Ti2Ni [I4/mmm, No. 139], (0 0 1) face, film 14.4 angstroms in thickness by LDA (remark: doubtful: it includes the strain energy of another functional's geometry) => γ_surf 3.03 J/m²
IrRhZn4Si2 [P-6m2], (11-20) surface, 8.1 Å film by PBEsol (remark: doubtful: the cells may differ in a second way, such as a distortion that only some of them made, so their differences needn't come from the stated change) => γ_surf 1.61 J/m²
Cu2CdGeS3Te [Cm, No. 8], (0 1 0) face, film 15.8 angstroms in thickness by r2SCAN+SOC (remark: doubtful: it includes the strain energy of another functional's geometry) => γ_surf 0.48 J/m²
Sc2AsS [R-3m, No. 166], (10-10) face, film 10.8 angstroms in thickness by PBEsol => γ_surf 1.67 J/m²